Calculated properties

## YF3(010) with one added YF3 unit, reaction Y* + F* + SiCl4(g) → YCl* + SiFCl3(g) at the added Y atom (originally bonded to 6 F), 1.66 nm² cell
r2SCAN+rVV10 results
remark: not checked against measurements
reaction energy of the ligand's uptake: -0.52 eV

## 6-coordinate surface site on α-AlF$_{3}$(01$\bar{1}$2), reaction Al(OiPr)2* + F* + iPrOH(g) → Al(OiPr)3* + HF(g) at a top Al atom (originally bonded to 6 F), 1.92 nm² cell
RPBE//r2SCAN+rVV10 results
remark: not checked against measurements; a state may be metastable
reaction energy of the ligand's uptake: 2.27 eV

## clean CaO(100) surface, reaction Ca(tfac)* + Htfac(g) → Ca(tfac)2* + H* (on O) (tfac = trifluoroacetylacetonate) at a top Ca atom (originally bonded to 5 O), 1.37 nm² cell
rev-vdW-DF2//r2SCAN+rVV10 results
remark: not checked against measurements
reaction energy of the ligand's uptake: -2.21 eV

## SrF$_{2}$(111), reaction Sr* + F* + HBr(g) → SrBr* + HF(g) at a top Sr atom (originally bonded to 7 F), 1.29 nm² cell
RPBE//r2SCAN+rVV10 results
remark: not checked against measurements
reaction energy of the ligand's uptake: -0.07 eV

## amorphous HfOF2, reaction Hf* + F* + HI(g) → HfI* + HF(g) at a top Hf atom (originally bonded to 6 F), 1.39 nm² cell
rev-vdW-DF2//r2SCAN+rVV10 results
remark: not checked against measurements; one site of one small amorphous model
reaction energy of the ligand's uptake: 0.44 eV

## fluorinated (110) face of rutile-phase SnO$_{2}$ carrying 9.3 fluorine atoms per square nanometer, reaction Sn(C2H5)* + F* + Zn(C2H5)2(g) → Sn(C2H5)2* + ZnF(C2H5)(g) at a top Sn atom (originally bonded to 5 O and 1 F), 1.29 nm² cell
RPBE//r2SCAN+rVV10 results
remark: not checked against measurements; a state may be metastable; sensitive to the slab's thickness
reaction energy of the ligand's uptake: 0.90 eV

## β-PbF$_{2}$(111) surface, reaction Pb* + F* + HCOOH(g) → Pb(HCOO)* + HF(g) at a top Pb atom (originally bonded to 7 F), 1.35 nm² cell
HSE06-D3(BJ)//r2SCAN+rVV10 results
remark: not checked against measurements; may include a rearrangement of the surface
reaction energy of the ligand's uptake: 0.22 eV

## fluorinated monoclinic ZrO2(-111), with 18.0 F per nm², reaction Zr(acnac)2* + F* + Hacnac(g) → Zr(acnac)3* + HF(g) (acnac = 4-iminopent-2-en-2-olate) at a top Zr atom (originally bonded to 6 F; already out on the surface, 6.4 Å from its lattice site), in a rebuilt form of the surface, 1.33 nm² cell
HSE06-D3(BJ)//r2SCAN+rVV10 results
remark: not checked against measurements; crowded by its periodic images; includes a rearrangement of the surface; the last uptake includes an O atom's return to its site; the surface has many rebuilt forms, and lower ones may exist; the surface is metastable, as it has a lower form
reaction energy of the ligand's uptake: 0.46 eV

## bare bixbyite Y2O3(111), reaction YCl3(THF)* + THF(g) → YCl3(THF)2* at a top Y atom (originally bonded to 5 O), 1.94 nm² cell
HSE06-D3(BJ)//r2SCAN+rVV10 results
remark: not checked against measurements; a state may be metastable
reaction energy of the ligand's uptake: -0.57 eV

## ScF$_{3}$(100) surface at a six-coordinate site, reaction Sc(Me2amd)2* + F* + H(Me2amd)(g) → Sc(Me2amd)3* + HF(g) (Me2amd = N,N'-dimethylacetamidinate) at a top Sc atom (originally bonded to 6 F), 1.62 nm² cell
r2SCAN+rVV10 results
remark: not checked against measurements; a state may be metastable
reaction energy of the ligand's uptake: 1.49 eV

## 5-fold site on the GaF$_{3}$(01$\bar{1}$2) surface, reaction Ga* + F* + CF3COOH(g) → Ga(CF3COO)* + HF(g) at a top Ga atom (originally bonded to 5 F), 2.01 nm² cell
RPBE//r2SCAN+rVV10 results
remark: not checked against measurements
reaction energy of the ligand's uptake: -0.31 eV

## α-Al$_{2}$O$_{3}$ (0001), clean surface, reaction Al(OiPr)2* + iPrOH(g) → Al(OiPr)3* + H* (on O) at a top Al atom (originally bonded to 3 O), 1.37 nm² cell
ωB97M-V//r2SCAN+rVV10 results
remark: not checked against measurements
reaction energy of the ligand's uptake: -3.50 eV

## LaCl$_{3}$(10$\bar{1}$0), reaction La(NH2)2* + Cl* + NH3(g) → La(NH2)3* + HCl(g) at a top La atom (originally bonded to 8 Cl), 1.96 nm² cell
RPBE//r2SCAN+rVV10 results
remark: not checked against measurements; a state may be metastable
reaction energy of the ligand's uptake: 1.59 eV

## non-crystalline ZrF$_{4}$, reaction ZrBr2* + F* + SiBr4(g) → ZrBr3* + SiFBr3(g) at a top Zr atom (originally bonded to 6 F), 1.39 nm² cell
ωB97M-V//r2SCAN+rVV10 results
remark: not checked against measurements; a state may be metastable; one site of one small amorphous model
reaction energy of the ligand's uptake: 0.34 eV

## CuI(110), reaction Cu(PMe3)* + PMe3(g) → Cu(PMe3)2* at a top Cu atom (originally bonded to 3 I), 1.52 nm² cell
RPBE//r2SCAN+rVV10 results
remark: not checked against measurements; includes a rearrangement of the surface
reaction energy of the ligand's uptake: -0.13 eV

## (110) ZnF$_{2}$ with one additional ZnF$_{2}$ unit, reaction Zn(OCH3)* + F* + Si(CH3)3(OCH3)(g) → Zn(OCH3)2* + SiF(CH3)3(g) at the added Zn atom (originally bonded to 5 F), 1.65 nm² cell
rev-vdW-DF2//r2SCAN+rVV10 results
remark: not checked against measurements
reaction energy of the ligand's uptake: -0.39 eV

## CuCl(110), reaction Cu* + THF(g) → Cu(THF)* at a top Cu atom (originally bonded to 3 Cl), 1.60 nm² cell
ωB97M-V//r2SCAN+rVV10 results
remark: not checked against measurements; the whole slab distorted, so it may not be the real surface
reaction energy of the ligand's uptake: -0.92 eV

## Cl-covered monoclinic HfO$_{2}$($\bar{1}$11), 9.2 Cl atoms/nm², reaction Hf* + Cl* + NH3(g) → Hf(NH2)* + HCl(g) at a top Hf atom (originally bonded to 4 O and 3 Cl), 1.31 nm² cell
RPBE//r2SCAN+rVV10 results
remark: not checked against measurements; a state may be metastable; includes the strain of a crowded layer; may include a rearrangement of the surface
reaction energy of the ligand's uptake: -1.54 eV

## SnF$_{4}$(001), reaction Sn(OCH3)2* + F* + Si(CH3)3(OCH3)(g) → Sn(OCH3)3* + SiF(CH3)3(g) at a top Sn atom (originally bonded to 6 F), 1.65 nm² cell
RPBE//r2SCAN+rVV10 results
remark: not checked against measurements
reaction energy of the ligand's uptake: -0.13 eV

## CaF$_{2}$(111), reaction Ca(Me2amd)* + F* + H(Me2amd)(g) → Ca(Me2amd)2* + HF(g) (Me2amd = N,N'-dimethylacetamidinate) at a top Ca atom (originally bonded to 7 F), 1.52 nm² cell
r2SCAN+rVV10 results
remark: not checked against measurements; a state may be metastable
reaction energy of the ligand's uptake: 1.19 eV

## clean (110) facet of rutile-structured TiO$_{2}$, reaction Ti(SCH3)* + CH3SH(g) → Ti(SCH3)2* + H* (on O) at a top Ti atom (originally bonded to 5 O), 1.15 nm² cell
ωB97M-V//r2SCAN+rVV10 results
remark: not checked against measurements; a state may be metastable; sensitive to the slab's thickness
reaction energy of the ligand's uptake: -0.28 eV

## (10$\bar{1}$4) NiCl$_{2}$ with one additional NiCl$_{2}$ unit, reaction Ni(PEt3)* + PEt3(g) → Ni(PEt3)2* at the added Ni atom (originally bonded to 4 Cl), 1.44 nm² cell
RPBE//r2SCAN+rVV10 results
remark: not checked against measurements; another spin state is close in energy
reaction energy of the ligand's uptake: -0.16 eV

## (0001) surface of GaN with an Cl : top-Ga ratio of 3 : 4, reaction Ga* + Cl* + C2H6(g) → Ga(C2H5)* + HCl(g) at a top Ga atom (originally bonded to 3 N and 2 Cl), 1.05 nm² cell
r2SCAN+rVV10 results
remark: not checked against measurements; the polar slab has an unscreened field
reaction energy of the ligand's uptake: 1.50 eV